compound, space group, theory, remark, result
C10H6AgNO2, No. 2, r²SCAN+rVV10, -, distance to the next valence band 0.03 eV
Ga2S4Sb, No. 126, r2SCAN, -, volume 24.2 Å³ per atom
AuLa3Mg3Pt2, No. 189, r2SCAN, -, formation energy -0.88 eV per atom
LaIn2Bi, P4/mmm, r²SCAN+rVV10, "metallic, and in good metals electrons carry most of the heat", bulk over shear modulus 2.28; longitudinal sound speed 3.21 km/s; transverse sound speed 1.69 km/s; mean sound speed 1.89 km/s; Debye temperature 185 K; minimum lattice thermal conductivity 0.40 W/(m K)